DFT results

We ran DFT-PBE on the As_P defect (site 1 of 2) in AlGa₂N₂P [Cm, no. 8] (1 out of 6) and found that its lattice parameter a is 12.84 Å, its lattice parameter b is 3.408 Å, its c-axis length is 8.162 Å, its ⟨dNN⟩ (dopant site, 4-fold coordination) is 2.335 Å and its relative change in volume per atom is 0.841 %.
We ran DFT-r2SCAN on hcp Zn [P6₃/mmc, no. 194] (remark: doubtful: the k-mesh, or the interpolation on it, may be too coarse) and found that its lattice parameter a is 2.622 Å, its c-axis length is 4.823 Å, its volumetric mass density is 7.559 g/cc and its average nearest-neighbor distance is 2.622 Å. In the lab, Zn (P63/mmc) shows a = 2.66, c = 4.93 Å and a density of 7133 kg/m³ (hcp, 298 K).
We ran DFT-PBEsol on Ga substituting for Si (site 2 of 2) in coesite (SiO2) [C2/c] (1 in 8) and found that its lattice parameter a is 7.361 Å, its lattice parameter b is 12.70 Å, its c-axis length is 7.333 Å, its ⟨dNN⟩ (dopant site, 4-fold coordination) is 1.812 Å and its relative change in volume per atom is 5.616 %.
When CdZn3S4 [P3m1] is calculated with DFT-PBEsol, the lattice parameter a is 3.856 Å and the c-axis length is 12.76 Å.
We ran DFT-PBEsol on the In_Sn defect in Ge₂PbSn [Pmm2, no. 25] (dopant: In, 25%) and found that its lattice parameter a is 4.099 Å, its lattice parameter b is 4.451 Å, its c-axis length is 6.515 Å, its ⟨dNN⟩ (dopant site, 4-fold coordination) is 2.763 Å and its relative change in volume per atom is -1.124 %.
When Cu substituting for Ni in CoNiGeSi [Pmm2] (12.5% Cu) is calculated with DFT-PBEsol, the lattice parameter a is 3.163 Å, the lattice parameter b is 3.171 Å, the c-axis length is 4.752 Å, the ⟨dNN⟩ (dopant site, 6-fold coordination) is 2.446 Å and the relative change in volume per atom is 0.810 %.
We ran DFT-PBEsol on AuSn [Cmcm, no. 63] (at a (112̄0) biaxial strain of -1.5%) and found that its lattice parameter a is 4.442 Å, its lattice parameter b is 7.397 Å and its c-axis length is 5.451 Å.
We ran DFT-PBEsol on the Bi_Si defect (site 2 of 4) in Si₄TaTi [P2₁/m, no. 11] (dopant: Bi, 3.12%) and found that its lattice parameter a is 7.123 Å, its lattice parameter b is 3.587 Å, its c-axis length is 7.109 Å, its ⟨dNN⟩ (dopant site, 6-fold coordination) is 2.740 Å and its relative change in volume per atom is 2.475 %.
We ran DFT-PBE on the Pb_In defect in ordered Al₀.₇₅In₀.₂₅N [Pm3̄m, no. 221] (1 out of 4) and found that its lattice parameter a is 4.327 Å, its ⟨dNN⟩ (dopant site, 6-fold coordination) is 2.216 Å and its relative change in volume per atom is 2.968 %.
When LaNbO₆Pb₂ [Pmm2, no. 25] is calculated with DFT-PBEsol, the lattice parameter a is 3.958 Å, the lattice parameter b is 7.954 Å, the c-axis length is 5.468 Å, the volumetric mass density is 7.160 g/cc, the average nearest-neighbor distance is 2.077 Å and the average nearest-neighbor distance for oxygen atoms is 2.030 Å.
We ran DFT-PBE on pyrite-type RhSe₂ and found that its lattice parameter a is 6.096 Å. As measured, RhSe2 (Pa-3) has a = 5.964 Å (C2).
When Fe substituting for Mo in WMoS4 [P-6m2] (1 in 4) is calculated with PBE+D3(BJ), the lattice parameter a is 3.150 Å, the c-axis length is 12.05 Å, the ⟨dNN⟩ (dopant site, 6-fold coordination) is 2.325 Å and the relative change in volume per atom is -0.532 %.